Simulation summary

| Formula | Case | Theory | Remark | Energy relative to 0.5 rock-salt SrO + 0.5 rock-salt BaO [meV per formula unit] |
|---|---|---|---|---|
| (001)-oriented rock-salt SrO/BaO superlattice | 1:1 cation layers per repeat, no external stress | HSE06 on r2SCAN+rVV10 geometries | not checked against measurements | 96.8 |